Formula  Symmetry  System  Theory  Remark  Result
clean Si0.75Ge0.25(001)-2×1, strained to the lattice of Si (−1.0%)  -  reaction AsH3(g) → AsH2* + H* (dissociative adsorption; AsH2 goes to the Si atom and H to the Ge atom) at the two atoms of one dimer (bare Si and bare Ge), 2.36 nm² cell  RPBE//r2SCAN+rVV10  r2SCAN+rVV10 missed its lab check on barriers; one random arrangement of the alloy  ΔE‡ (from the adsorbed state) 0.69 eV; energy of the transition state above the separated reactants 0.30 eV; activation energy of the reverse reaction 1.60 eV
alpha-MoSi2  I4/mmm  As on Si's site  r2SCAN  not checked against measurements  algebraically smallest eigenvalue of P_ij, the elastic dipole tensor (positive if the crystal expands) 1.5 eV; median of the three elastic dipole tensor eigenvalues (positive when the crystal tends to expand) 5.0 eV; P_1 (elastic dipole principal values ordered P_1 ≥ P_2 ≥ P_3, positive for dilatation of the crystal) 5.0 eV
MeCHO adsorbed on W(110), with half a layer of O in threefold hollows (2×1)  -  associative (non-dissociative) adsorption at 0.88 nm⁻²  r2SCAN+rVV10  -  net QTAIM charge of the adsorbate -0.85 e; adsorption-induced work function change -0.19 eV
ZB InAs  -  point defect Sr_In  HSE06  -  Sr–As nearest-neighbour bond length for charge 0 2.87 Å; off-center distance of the Sr dopant, charge state 0 0.97 Å; Sr–As nearest-neighbour bond length for charge -1 2.90 Å; off-center distance of the Sr dopant, charge state -1 0.93 Å